Computed values

Crystal & Symmetry & System & Method & Remark & Formation energy [eV] \\
\hline
SrAuSbSe3 & P2_1/m, no. 11 & neutral Au vacancy, 24-atom cell, from the pure elements & r2SCAN+rVV10 & doubtful: it includes the strain energy of another functional's geometry & 0.63 \\
Ti3Nb2Al2 & R-3m, no. 166 & neutral Nb on the Ti site (next to 6 Al, 2 Nb and 6 Ti), 28-atom cell, from the pure elements & PET-MAD-S 1.6 (machine-learned potential) & - & 0.08 \\
LiAg3Br4 & I-42m & neutral Li vacancy, 32-atom cell, from the pure elements & revTPSS & doubtful: it includes the strain energy of another functional's geometry & 3.31 \\
PbCd3Se2Te2 & Pm, no. 6 & neutral Cd vacancy (site 1 of 3), 32-atom cell, from the pure elements & HSE06 & - & 2.20 \\
WMo3Se2Te6 & Cm, no. 8 & neutral W on the Mo site (site 2 of 3), 24-atom cell, from the pure elements & BEEF-vdW & doubtful: it includes the strain energy of another functional's geometry & 0.53 \\
Zn3Ga2Se6 & R3, no. 146 & neutral Ga vacancy (site 2 of 2), 44-atom cell, from the pure elements & PBEsol & - & 4.12 \\
Sr2Ag4In3Al & P-4m2, no. 115 & neutral In vacancy (4-fold site), 30-atom cell, from the pure elements & optB88-vdW & doubtful: it includes the strain energy of another functional's geometry & 0.60 \\
La2Pt3SnSi4 & P-4m2, no. 115 & neutral Pt vacancy (5-fold site), 30-atom cell, from the pure elements & MACE-MPA-0 (machine-learned potential) & - & 1.39 \\
Pb7Se6Te & R-3m, no. 166 & neutral Pb vacancy (site 3 of 4), 42-atom cell, from the pure elements & r2SCAN+rVV10 & - & 2.48 \\
Ti2Te3 & R-3 & neutral Ti vacancy (8-fold site), 30-atom cell, Te-rich & MS0 & doubtful: it includes the strain energy of another functional's geometry & -0.86 \\
Mg2CdZn2Se5 & I-4m2, no. 119 & neutral Se vacancy (next to 2 Cd and 2 Zn), 30-atom cell, from the pure elements & HSE06 & doubtful: it includes the strain energy of another functional's geometry & 3.05 \\
Ba5Al5P & P-6m2, no. 187 & neutral P vacancy, 44-atom cell, from the pure elements & MS-PBEl & doubtful: it includes the strain energy of another functional's geometry & 2.57 \\
TiNbZn4 & F-43m, no. 216 & neutral Ti on the Zn site, 24-atom cell, from the pure elements & LDA & doubtful: it includes the strain energy of another functional's geometry & 0.33 \\
SrRuTeO6 & P312, no. 149 & neutral O vacancy, 27-atom cell, from the pure elements & PBEsol & - & 2.83 \\
Na4MgSi2Se6 & C2, no. 5 & neutral Se on the Na site (site 1 of 4), 26-atom cell, from the pure elements & r2SCAN & - & 4.05 \\
Ga2AlB2As5 & R3m, no. 160 & neutral As vacancy (next to 4 B), 30-atom cell, from the pure elements & r2SCAN & - & 4.14 \\
anti-B-sesquioxide-type Mg3N2 & - & neutral Mg vacancy (site 4 of 5), 45-atom cell, Mg-rich & PBEsol & - & 4.64 \\
TaNb2Co9 & P4/mmm, no. 123 & neutral Co on the Ta site, 48-atom cell, from the pure elements & PBEsol & - & 2.30 \\
ScIrNiIn & F-43m & neutral Ni vacancy, 32-atom cell, from the pure elements & rMS-RPBEl & doubtful: it includes the strain energy of another functional's geometry & 0.23 \\
Y3GeC & Cmcm & neutral Ge-on-C antisite, 30-atom cell, from the pure elements & PBEsol & - & 0.24 \\
Ca2GaAl2 & C2/m, no. 12 & neutral Ga on the Al site (9-fold site), 30-atom cell, from the pure elements & PBEsol & - & -0.56 \\
MgCd2Se2Te & P3m1, no. 156 & neutral Se on the Te site, 24-atom cell, from the pure elements & r2SCAN & - & -0.48 \\
Sn3Ge8C3 & Cm, no. 8 & neutral Sn vacancy (site 2 of 3), 42-atom cell, from the pure elements & PET-OMat-S (machine-learned potential) & - & 1.00 \\
MgCdZnO3 & P-4m2, no. 115 & neutral Zn vacancy, 48-atom cell, from the pure elements & r2SCAN+D3(BJ) & - & 6.34 \\